DFT results

At the PBEsol level, a (001) slab of CrHf$_2$N$_3$ in Immm (18.4 Å film) shows a theoretical electronic band gap of 0.00 eV.